Computed values

We ran r2SCAN on BaSr9Ca2 (P4/mmm) and found that its DOS at the Fermi level is 0.78 per eV per atom.
We ran r2SCAN+U on Ag$_{7}$NiF$_{12}$ (R$\bar{3}$) and found that its logarithmic volume derivative of the magnetic moment is 0.05 and its bulk modulus is 22.5 GPa.